Computed values

- CuAlS2 (Pmc21, #26), carriers: electrons: a model fitted to full electron-phonon transport (PBEsol, on bands fitted to HSE06's) best power factor with electrons, as a mean over directions, by a model fitted to full matrix elements 8.5 μW/(cm K²)
- stannite CuZn2GaSe4, carriers: electrons: a model fitted to full electron-phonon transport (PBEsol, on bands fitted to HSE06's) best power factor with electrons, as a mean over directions, by a model fitted to full matrix elements 8.6 μW/(cm K²)
- chalcopyrite CuBS2, carriers: electrons: a model fitted to full electron-phonon transport (PBEsol, on bands fitted to HSE06's, with spin-orbit coupling) best power factor with electrons, as a mean over directions, by a model fitted to full matrix elements 26 μW/(cm K²)
- 2H-SiC, carriers: electrons: a model fitted to full electron-phonon transport (PBEsol, on bands fitted to HSE06's) best power factor with electrons, as a mean over directions, by a model fitted to full matrix elements 79 μW/(cm K²)
- zinc-blende GeC (F-43m, #216), carriers: both: a model fitted to full electron-phonon transport (PBEsol, on bands fitted to HSE06's, with spin-orbit coupling) (remark: not converged) best power factor with electrons, as a mean over directions, by a model fitted to full matrix elements 61 μW/(cm K²), best power factor with holes, as a mean over directions, by a model fitted to full matrix elements 83 μW/(cm K²)
- TlTmTe2 (R-3m, #166), carriers: electrons: a model fitted to full electron-phonon transport (PBEsol, on bands fitted to HSE06's) best power factor with electrons, as a mean over directions, by a model fitted to full matrix elements 22 μW/(cm K²)
- CuCdZnAlTe4 (I-4, #82): a model fitted to full electron-phonon transport (PBEsol, on bands fitted to HSE06's, with spin-orbit coupling) best power factor with electrons, as a mean over directions, by a model fitted to full matrix elements 10 μW/(cm K²)
- CsNdSb4O12 (P-31m, #162), carriers: electrons: a model fitted to full electron-phonon transport (PBEsol, on bands fitted to HSE06's) best power factor with electrons, as a mean over directions, by a model fitted to full matrix elements 1.9 μW/(cm K²)
- CdIn2SiP4 (I-42m, #121), carriers: electrons: a model fitted to full electron-phonon transport (PBEsol, on bands fitted to HSE06's) best power factor with electrons, as a mean over directions, by a model fitted to full matrix elements 12 μW/(cm K²)
- NaHoSe2 (R-3m), carriers: electrons: a model fitted to full electron-phonon transport (PBEsol, on bands fitted to HSE06's) best power factor with electrons, as a mean over directions, by a model fitted to full matrix elements 11 μW/(cm K²)
- InGaO3 (R3c, #161), carriers: electrons: a model fitted to full electron-phonon transport (PBEsol, on bands fitted to HSE06's) best power factor with electrons, as a mean over directions, by a model fitted to full matrix elements 4.4 μW/(cm K²)
- ordered Ga0.5Al0.5Te (P63mc, #186), carriers: electrons: a model fitted to full electron-phonon transport (PBEsol, on bands fitted to HSE06's, with spin-orbit coupling) best power factor with electrons, as a mean over directions, by a model fitted to full matrix elements 14 μW/(cm K²)
- ordered BaSn2Te2.5S0.5 (P-3m1, #164), carriers: both: a model fitted to full electron-phonon transport (PBEsol, on bands fitted to HSE06's, with spin-orbit coupling) best power factor with electrons, as a mean over directions, by a model fitted to full matrix elements 6.3 μW/(cm K²), best power factor with holes, as a mean over directions, by a model fitted to full matrix elements 8.8 μW/(cm K²)
- delafossite AgAlO2 (R-3m, #166), carriers: electrons: a model fitted to full electron-phonon transport (PBEsol, on bands fitted to HSE06's) best power factor with electrons, as a mean over directions, by a model fitted to full matrix elements 8.3 μW/(cm K²)
- WSeS (R3m, #160), carriers: electrons: a model fitted to full electron-phonon transport (PBEsol, on bands fitted to HSE06's, with spin-orbit coupling) (remark: not converged) best power factor with electrons, as a mean over directions, by a model fitted to full matrix elements 68 μW/(cm K²)
- Rb2PbO3 (Cmc21, #36), carriers: electrons: a model fitted to full electron-phonon transport (PBEsol, on bands fitted to HSE06's) best power factor with electrons, as a mean over directions, by a model fitted to full matrix elements 1.7 μW/(cm K²)